DFT results

La3Rh2In3 (P-62m, no. 189)
functional: vdW-DF-cx
remark: doubtful: it includes the strain energy of another functional's geometry
formation energy: -0.62 eV per atom

SrRuRhP2 (I-4m2)
functional: PET-MAD-S 1.6 (machine-learned potential)
shear modulus (Hill average): 35.76 GPa
Young's modulus (Hill average): 94.93 GPa
elastic constant C11: 205.3 GPa
elastic constant C12: 68.39 GPa
elastic constant C13: 52.01 GPa
elastic constant C33: 111.9 GPa

Ba3Zn4Ge2 (C2/m, no. 12)
functional: PET-MAD-S 1.6 (machine-learned potential)
volume: 27.8 Å³ per atom

US2O9 (P-1, no. 2), nitrogen substitutional on oxygen (NO) (site 2 of 9), 2.78% N-doped
functional: LDA+U
net spin moment of the cell: 1.001 μB
largest spin moment on one atom: 0.748 μB

ordered Zr0.5Ti0.5Pt5 (C2/m, no. 12)
functional: PBEsol
volume: 15.3 Å³ per atom

NaMgIrH6 (F-43m, no. 216), gold substitutional on magnesium (AuMg), 1 of 4 replaced
functional: vdW-DF
calculated widest gap near the Fermi level: 3.030 eV
calculated gap between filled and empty levels: 0.000 eV

ZrTi3C2Se2 (P3m1, no. 156), neutral titanium vacancy (VTi) (site 2 of 3), relative to the pure elements, supercell of 32 atoms
functional: OFR2
remark: doubtful: it includes the strain energy of another functional's geometry
formation energy: 4.17 eV

ScNiCu (I4mm, no. 107)
functional: PET-OMat-S (machine-learned potential)
elastic constant C44: 49.26 GPa
Poisson's ratio (Hill average): 0.352